| formula | space group | case | functional | remark | result |
|---|---|---|---|---|---|
| Al7InP2As2Sb4 | Cm | - | PET-OMat-S+D3(BJ) (machine-learned potential) | - | formation energy per atom -0.21 eV/atom |
| orthorhombic HfTiNbN3 | Imm2 | - | vdW-DF | doubtful: it includes the strain energy of another functional's geometry | formation energy per atom -1.64 eV/atom |
| Cs2Li2SiO4 | P-1 | - | MACE-MPA-0 (machine-learned potential) | - | formation energy per atom -2.29 eV/atom |
| tetragonal RuCuAl2 | P4/mmm | - | DFT-PBE | - | near-Fermi-level density of states (DOS, window half-width ≈ 0.4 eV) 0.308 states/eV per atom |
| orthorhombic ordered Hf0.25Zr0.25Ti0.5O2 | Imm2 | - | DFT-PBEsol | - | average volume per atom 11.5 Å³ per atom |
| rhombohedral Ti5C2N3 | R-3m | neutral Ti vacancy defect (VTi) (site 2 of 3), simulation box of 40 atoms | revTPSS | - | near-Fermi-level density of states (DOS, window half-width ≈ 0.4 eV) 0.262 states/eV per atom |
| SiGe | P-6m2 | (0001) surface, 19.4 Å film, hydrogen-capped | DFT-PBE | doubtful: it includes the strain energy of another functional's geometry | γ (relative to bulk and molecular H2) 0.269 J/m^2 |
| (001)-oriented tetragonal RuCu2 surface | I4/mmm | 11.6 Å thick film | DFT-PBEsol | - | vacuum work function 4.83 eV |